PdTeSe in No. 156 by SCAN → density of states within about 0.4 eV of the Fermi level 0.404 states/eV per atom
γ-AlTi, neutral V_Ti defect, 32-site supercell by r²SCAN+rVV10 → density of states within about 0.4 eV of the Fermi level 0.825 states/eV per atom